formula, symmetry, functional, result
ErMo(CN)8·4H2O, P4/nmm, r2SCAN+rVV10, electron effective mass along the c axis 9.9 m₀
Fe₃Cd₂O₈, C2, r2SCAN+U, electron effective mass me* at 15° from a 1.3 m₀; me* (15° from c*) 2.2 m₀; conduction-band effective mass along b 9.7 m₀
CdBe2F6, C2/c, r2SCAN meta-GGA, electron effective mass at 9° from [10−1] 0.72 m₀; effective electron mass m*e (⊥ to that direction) 0.77 m₀
ordered Zr₀.₅Ti₀.₅O₂, P2₁2₁2, r2SCAN meta-GGA, conduction-band effective mass along a 3.0 m₀; conduction-band effective mass along b 5.6 m₀; electron effective mass along the c axis 17 m₀
HfLiKF₆, P-31c, r2SCAN meta-GGA, effective mass of conduction electrons within the a–b plane 0.72 m₀; electron effective mass along the c axis 0.75 m₀
CoGeTe3, R-3, r2SCAN+rVV10, effective mass of conduction electrons within the a–b plane 0.34 m₀; electron effective mass along the c axis 0.95 m₀
Rb₈O₃Cl₂, C2/m, r2SCAN+rVV10, electron effective mass at 21° from [101] 0.48 m₀; effective electron mass m*e (⊥ to that direction) 0.45 m₀
ordered LiGaSe₁.₅S₀.₅, C2, r2SCAN meta-GGA, electron effective mass at 6° from [10−1] 0.31 m₀; conduction-band effective mass along b 0.33 m₀; me* (25° from c*) 0.34 m₀
USe2Cl2, C2/m, r2SCAN+rVV10, electron effective mass at 11° from [101] 6.5 m₀; conduction-band effective mass along b 18 m₀
SrI₂·2H₂O, C2/c, r2SCAN meta-GGA, conduction-band effective mass along b 0.29 m₀; effective electron mass m*e (⊥ to that direction) 0.30 m₀
KGd2CuSe4, Cmcm, r2SCAN+rVV10, conduction-band effective mass along a 0.34 m₀; conduction-band effective mass along b 1.1 m₀; electron effective mass along the c axis 3.8 m₀
CdBiS₂Br, C2/m, r2SCAN meta-GGA, conduction-band effective mass along b 0.20 m₀; me* (3° from [001]) 0.43 m₀; CB effective mass me* at 3° from the a* direction 3.5 m₀
BeCs₂GeSe₄, Fddd, r2SCAN+rVV10, conduction-band effective mass along a 0.56 m₀; conduction-band effective mass along b 1.4 m₀; electron effective mass along the c axis 20 m₀
PaInMnO₆, P312, r2SCAN+U, effective mass of conduction electrons within the a–b plane 7.8 m₀; electron effective mass along the c axis 44 m₀
YSrBaSbO₆, P222, r2SCAN meta-GGA, electron effective mass along the c axis 0.44 m₀; conduction-band effective mass along a 0.44 m₀; conduction-band effective mass along b 0.45 m₀
BiScMoO6, P-31c, r2SCAN meta-GGA, effective mass of conduction electrons within the a–b plane 0.89 m₀; electron effective mass along the c axis 0.64 m₀
FrICl₂, R-3m, r2SCAN+rVV10, effective mass of conduction electrons within the a–b plane 3.8 m₀; electron effective mass along the c axis 0.40 m₀
Na₂S₂O₇, P-1, r2SCAN meta-GGA, electron effective mass at 22° from [01−1] 0.50 m₀; electron effective mass me* at 11° from a 0.61 m₀; electron effective mass at 18° from [1−1−1] 0.65 m₀
RbKLi2S2, P4mm, r2SCAN meta-GGA, effective mass of conduction electrons within the a–b plane 0.42 m₀; electron effective mass along the c axis 0.33 m₀
BiKO₂, C2/c, r2SCAN meta-GGA, electron effective mass me* at 7° from a 0.45 m₀; conduction-band effective mass along b 0.51 m₀; me* (7° from c*) 1.4 m₀
Ca₂LiIO₆, P2₁/c, r2SCAN meta-GGA, conduction-band effective mass along b 0.84 m₀; me* (2° from [001]) 1.0 m₀; CB effective mass me* at 2° from the a* direction 1.2 m₀
Ni₃OF₅, P2/m, r2SCAN+U, conduction-band effective mass along b 4.5 m₀; conduction-band effective mass along a 11 m₀
LiMnSb, P4/nmm, r2SCAN meta-GGA, effective mass of conduction electrons within the a–b plane 0.81 m₀; electron effective mass along the c axis 0.60 m₀
SnInBr₂F, P2₁/m, r2SCAN+rVV10, conduction-band effective mass along b 0.30 m₀; electron effective mass at 14° from [10−1] 0.45 m₀; electron effective mass at 11° from [101] 0.52 m₀